DFT-LDA predicts that Y2BiSb3O8Br2 in I4mm (remark: doubtful: it includes the strain energy of another functional's geometry) has an E_mix (ref. YBi₂O₄Br and YSb₂O₄Br, both P4/mmm) of -7.386 meV/atom.